Relaxed structures from a DFT study of the aqueous equilibrium [Pb(C3H4N2)(H2O)3]²⁺ + C3H4N2 ⇌ [Pb(C3H4N2)2(H2O)2]²⁺ + H2O; ligand, in any protonation state: imidazole

They can include metastable forms and fragments. Learned potentials proposed many of the starting structures.

A dissolved species (6 C, 12 H, 4 N, 2 O and 1 Pb atoms, charge +2, singlet), relaxed in B3LYP-D4 in a continuum of water:
25
pbc="F F F"
Pb 0.562 1.976 -0.894
C 0.519 -2.572 -1.635
C 0.756 -1.465 -0.86
N 0.407 -0.339 -1.579
C -0.03 -0.75 -2.764
N 0.025 -2.094 -2.829
H 0.654 -3.634 -1.448
H 1.143 -1.405 0.154
H -0.384 -0.115 -3.574
C -1.353 -0.06 2.783
C -1.288 0.217 1.441
N -0.203 1.04 1.21
C 0.379 1.259 2.384
N -0.292 0.608 3.355
H -2.042 -0.661 3.369
H -1.936 -0.122 0.638
H 1.264 1.867 2.559
O 2.861 1.052 -0.014
O -1.949 1.801 -1.595
H -2.358 0.946 -1.384
H 2.745 0.305 0.596
H 3.321 1.729 0.509
H -0.256 -2.658 -3.631
H -2.496 2.459 -1.135
H -0.05 0.615 4.345

A dissolved species (6 C, 14 H, 4 N, 3 O and 1 Pb atoms, charge +2, singlet), relaxed in B3LYP-D4 in a continuum of water:
28
pbc="F F F"
Pb -0.212 0.033 1.942
C 2.907 0.01 -1.453
C 2.358 0.499 -0.294
N 1.337 -0.342 0.104
C 1.265 -1.318 -0.792
N 2.2 -1.135 -1.745
H 3.72 0.366 -2.08
H 2.625 1.389 0.27
H 0.563 -2.148 -0.786
C -2.606 0.602 -2.049
C -1.483 0.725 -1.269
N -1.743 0.191 -0.022
C -2.994 -0.248 -0.043
N -3.546 -0.017 -1.253
H -2.816 0.889 -3.075
H -0.517 1.156 -1.521
H -3.521 -0.727 0.78
O 2.336 0.338 3.099
O 0.301 2.5 1.227
O -0.656 -2.569 1.523
H 0.195 2.634 0.27
H -1.268 -2.682 0.777
H 2.917 0.917 2.582
H -4.496 -0.261 -1.526
H -0.345 3.1 1.634
H 2.25 0.784 3.956
H 2.355 -1.749 -2.544
H -1.127 -2.941 2.286

A dissolved species (6 C, 10 H, 4 N, 1 O and 1 Pb atoms, charge +2, singlet), relaxed in B3LYP-D4 in a continuum of water:
22
pbc="F F F"
Pb 0.709 -0.132 -2.338
C -3.399 -0.896 -0.441
C -2.557 -0.611 -1.485
N -1.265 -0.524 -1
C -1.32 -0.754 0.308
N -2.595 -0.982 0.675
H -4.475 -1.044 -0.392
H -2.787 -0.464 -2.538
H -0.478 -0.759 0.997
C 1.53 2.403 1.388
C 0.82 2.046 0.27
N 1.437 0.957 -0.316
C 2.499 0.659 0.426
N 2.581 1.514 1.463
H 1.385 3.191 2.121
H -0.083 2.488 -0.145
H 3.204 -0.149 0.244
O 1.658 -2.107 -1.154
H 1.282 -2.219 -0.264
H 3.305 1.501 2.18
H 1.457 -2.934 -1.623
H -2.907 -1.183 1.624

A dissolved species (6 C, 12 H, 4 N, 2 O and 1 Pb atoms, charge +2, singlet), relaxed in B3LYP-D4 in a continuum of water:
25
pbc="F F F"
Pb -1.353 1.239 -1.187
C -2.259 -1.968 1.969
C -2.497 -0.802 1.288
N -1.493 -0.62 0.356
C -0.665 -1.652 0.466
N -1.099 -2.484 1.432
H -2.797 -2.467 2.771
H -3.311 -0.089 1.403
H 0.236 -1.82 -0.121
C 3.23 0.932 -1.15
C 2.002 1.055 -1.749
N 1.028 1.058 -0.768
C 1.649 0.94 0.4
N 2.979 0.861 0.204
H 4.237 0.889 -1.555
H 1.755 1.141 -2.804
H 1.176 0.905 1.379
O -1.247 2.409 1.153
O -0.761 -0.764 -2.773
H -1.996 2.131 1.706
H 0.034 -1.239 -2.48
H -0.641 -3.349 1.714
H -1.342 3.372 1.07
H 3.678 0.764 0.938
H -0.543 -0.443 -3.664

A dissolved species with 12 outer waters (6 C, 38 H, 4 N, 15 O and 1 Pb atoms, charge +2, singlet), relaxed in B3LYP-D4 in a continuum of water:
64
pbc="F F F"
Pb -0.061 -1.701 1.303
C 2.128 1.471 -1.212
C 1.347 1.042 -0.168
N 1.127 -0.312 -0.307
C 1.765 -0.696 -1.406
N 2.38 0.356 -1.981
H 2.519 2.452 -1.47
H 0.937 1.608 0.662
H 1.805 -1.706 -1.802
C -2.118 -2.831 -2.784
C -1.042 -2.804 -1.926
N -1.44 -2.243 -0.729
C -2.725 -1.939 -0.862
N -3.17 -2.279 -2.088
H -2.224 -3.192 -3.803
H -0.026 -3.153 -2.09
H -3.352 -1.474 -0.103
O 2.136 -0.673 2.746
O -1.69 0.292 1.319
O 1.492 -3.505 0.178
H -1.839 0.665 0.417
H 0.969 -4.292 -0.039
H 2.89 -0.667 2.112
H -4.135 -2.144 -2.439
H -1.331 1.051 1.841
H 2.01 0.261 3.048
H 2.944 0.325 -2.848
H 2.148 -3.804 0.864
O 1.686 1.863 3.634
H 0.842 2.18 3.22
H 2.359 2.505 3.365
O -0.894 0.306 -3.272
H 0.025 0.593 -3.389
H -0.835 -0.654 -3.13
O 2.386 -2.871 4.282
H 2.252 -2.01 3.806
H 1.499 -3.156 4.547
O -2.062 1.502 -1.129
H -1.626 1.066 -1.906
H -2.993 1.605 -1.377
O 3.931 0.346 -4.358
H 4.734 -0.196 -4.309
H 3.461 0.013 -5.139
O -2.836 5.344 1.347
H -3.696 5.296 0.901
H -2.226 4.8 0.795
O 3.241 -4.267 2.091
H 4.147 -3.965 1.922
H 2.962 -3.798 2.918
O -1.01 3.738 0.038
H -1.355 2.967 -0.477
H -0.293 4.116 -0.492
O -2.602 4.075 3.774
H -2.8 4.559 2.934
H -3.412 3.584 3.981
O -5.838 -1.861 -2.967
H -5.913 -1.342 -3.784
H -6.331 -2.676 -3.152
O -0.683 2.548 2.518
H -1.351 3.032 3.061
H -0.67 3.03 1.658
O 4.24 -0.826 0.938
H 4.227 -0.022 0.395
H 3.987 -1.532 0.322

A dissolved species with 12 outer waters (6 C, 36 H, 4 N, 14 O and 1 Pb atoms, charge +2, singlet), relaxed in B3LYP-D4 in a continuum of water:
61
pbc="F F F"
Pb 1.903 1.619 0.615
C 1.902 -2.722 -1.017
C 2.33 -1.77 -0.126
N 1.947 -0.524 -0.59
C 1.301 -0.727 -1.738
N 1.259 -2.037 -2.024
H 1.998 -3.804 -1.023
H 2.884 -1.89 0.801
H 0.853 0.041 -2.363
C -0.626 -0.952 3.512
C 0.508 -0.734 2.768
N 0.437 0.531 2.22
C -0.712 1.063 2.625
N -1.378 0.196 3.408
H -0.955 -1.808 4.096
H 1.355 -1.391 2.596
H -1.085 2.05 2.361
O 3.548 0.344 2.039
O -0.406 1.607 -0.676
H -0.809 0.735 -0.44
H 3.457 0.649 2.974
H 4.459 0.58 1.731
H 0.766 -2.428 -2.843
H -1.025 2.276 -0.291
H -2.309 0.365 3.831
O 3.001 1.085 4.633
H 2.073 0.811 4.724
H 2.986 2.043 4.782
O -0.331 0.04 -5.112
H 0.59 0.333 -5.187
H -0.737 0.626 -4.416
O -2.386 -2.199 -2.205
H -2.857 -3.034 -2.067
H -1.744 -2.366 -2.942
O 5.94 0.887 0.853
H 5.586 0.777 -0.064
H 6.218 1.813 0.907
O -3.707 0.829 0.332
H -2.969 0.175 0.397
H -4.376 0.546 0.972
O 4.782 0.4 -1.605
H 4.66 1.189 -2.154
H 3.878 0.116 -1.38
O -1.554 -0.811 -0.012
H -1.046 -1.349 0.613
H -1.781 -1.397 -0.775
O -2.402 3.244 0.255
H -2.971 2.449 0.393
H -2.297 3.64 1.133
O -3.808 0.205 -2.454
H -3.914 0.465 -1.514
H -3.389 -0.683 -2.41
O -1.539 1.594 -3.252
H -2.379 1.135 -3.007
H -1.042 1.635 -2.405
O -0.513 -2.473 -4.169
H -0.438 -1.573 -4.59
H -0.614 -3.109 -4.892
O -3.965 0.722 4.428
H -3.997 1.009 5.354
H -4.559 -0.044 4.39

A dissolved species with 12 outer waters (6 C, 40 H, 4 N, 16 O and 1 Pb atoms, charge +2, singlet), relaxed in B3LYP-D4 in a continuum of water:
67
pbc="F F F"
Pb 0.662 1.58 -0.001
C -0.074 -2.96 0.411
C 0.735 -1.861 0.247
N -0.05 -0.727 0.28
C -1.302 -1.13 0.465
N -1.354 -2.472 0.548
H 0.148 -4.024 0.445
H 1.811 -1.81 0.109
H -2.17 -0.481 0.549
C 0.713 0.758 4.699
C 0.467 0.372 3.4
N 0.918 1.354 2.544
C 1.425 2.315 3.301
N 1.321 1.991 4.608
H 0.513 0.279 5.653
H -0.003 -0.537 3.036
H 1.867 3.245 2.947
O 3.011 0.473 0.373
O -1.731 1.991 1.083
O -1.418 1.382 -1.895
O 1.574 0.55 -2.457
H -2.214 -3.033 0.688
H 1.64 2.562 5.389
H 3.555 0.308 -0.425
H 3.61 0.846 1.063
H -2.409 2.409 0.513
H -1.813 2.39 1.978
H -2.09 2.067 -1.684
H -1.07 1.575 -2.796
H 2.551 0.475 -2.403
H 1.266 -0.381 -2.562
O 0.72 -2.03 -2.984
H -0.011 -1.834 -3.62
H 0.304 -2.43 -2.204
O 3.713 -0.641 4.097
H 2.748 -0.536 4.158
H 4.02 -0.594 5.016
O -1.307 -1.162 -4.606
H -1.671 -1.651 -5.359
H -2.041 -1.078 -3.949
O 4.574 1.388 2.438
H 4.334 0.683 3.087
H 5.523 1.271 2.28
O -0.186 1.446 -4.38
H -0.569 0.579 -4.629
H 0.598 1.207 -3.835
O -3.501 2.873 -0.878
H -4.204 2.226 -1.143
H -3.823 3.751 -1.131
O 3.459 -2.484 -3.148
H 3.654 -3.284 -2.637
H 2.478 -2.4 -3.131
O -3.693 -4.038 0.906
H -4.18 -3.843 1.723
H -4.348 -3.923 0.2
O -5.181 0.884 -1.699
H -4.497 0.231 -1.98
H -5.667 0.448 -0.982
O -3.022 -0.702 -2.498
H -2.392 0.004 -2.186
H -2.905 -1.443 -1.884
O 4.246 -0.117 -2.052
H 4.078 -1.012 -2.446
H 5.013 0.249 -2.517
O -1.903 2.996 3.672
H -1.636 2.264 4.252
H -2.812 3.199 3.943
